DFT results

[r2SCAN] TaWCr2N2 in P4mm (remark: doubtful: it includes the strain energy of another functional's geometry): ΔE_f = -0.47 eV/atom
[PBE] CaSrTi2O6 in P4/mmm: ΔE_f = -3.13 eV/atom
[MACE-MPA-0 (machine-learned potential)] LuAlO3 in R-3c: ΔE_f = -3.47 eV/atom
[r2SCAN] anatase HfO2: ΔE_f = -3.90 eV/atom [observed: HfO2 (phase not stated): formation enthalpy = -1113.7 kJ/mol]
[PBE] Sr2PbNbO6 in P4/mmm (remark: doubtful: it includes the strain energy of another functional's geometry): ΔE_f = -2.34 eV/atom
[vdW-DF-cx] V2CSi in R-3m (remark: doubtful: it includes the strain energy of another functional's geometry): ΔE_f = -0.52 eV/atom
[r2SCAN] Co3Pt3Cu2 in R3m (remark: doubtful: it includes the strain energy of another functional's geometry): ΔE_f = -0.01 eV/atom
[MACE-MPA-0 (machine-learned potential)] MnZn in Pm-3m: ΔE_f = 0.04 eV/atom
[PBE] Hf3GeO8 in P-4m2: ΔE_f = -2.82 eV/atom
[PBE+U] LiRh3Co2O8 in R3m: ΔE_f = -1.39 eV/atom
[PET-OMat-S (machine-learned potential)] LaYCo6Sn4 in P6/mmm: ΔE_f = -0.15 eV/atom
[MACE-MPA-0 (machine-learned potential)] K3RbSeS4 in R3m: ΔE_f = -0.67 eV/atom